Simulation summary

We ran rev-vdW-DF2 on ZnCuIr2 [P4mm] and found that its density of electronic states g(E) within roughly 0.2 eV on either side of the Fermi level is 0.766 states/eV per atom and its average Fermi velocity is 3.551 10⁵ m/s.
When Al2In2N3As [Pmm2] is calculated with hybrid DFT (HSE06), the density of electronic states g(E) within roughly 0.2 eV on either side of the Fermi level is 0.089 states/eV per atom.
When CaPt3B [P4mm] is calculated with DFT (r2SCAN), the density of electronic states g(E) within roughly 0.2 eV on either side of the Fermi level is 0.319 states/eV per atom.
When ZrTiGeSe6 [R3] is calculated with rVV10, the density of electronic states g(E) within roughly 0.2 eV on either side of the Fermi level is 0.561 states/eV per atom.
We ran r2SCAN+D3(BJ)-ATM on GaInV4C2 [P-6m2] and found that its density of electronic states g(E) within roughly 0.2 eV on either side of the Fermi level is 0.587 states/eV per atom.
We ran r2SCAN+D3(BJ) on CuSe [Pmmn] (lattice parameters set to CuTe values) and found that its density of electronic states g(E) within roughly 0.2 eV on either side of the Fermi level is 0.655 states/eV per atom.
We ran hybrid DFT (HSE06) on alpha-AuTi (uniaxial [001] strain of +0.8%) and found that its density of electronic states g(E) within roughly 0.2 eV on either side of the Fermi level is 0.396 states/eV per atom, its average Fermi velocity is 5.633 10⁵ m/s, its E(ε) − E(0) is 0.430 meV/atom and its uniaxial stress σ (positive in tension) is 0.933 GPa.
When InZr3 [I4/mmm] is calculated with DFT (LDA), the density of electronic states g(E) within roughly 0.2 eV on either side of the Fermi level is 0.944 states/eV per atom and the average Fermi velocity is 3.157 10⁵ m/s.